compound; space group; theory; net magnetization [μB/atom]
RbCuHf2Te5; P2_1/m; r2SCAN meta-GGA; 0.00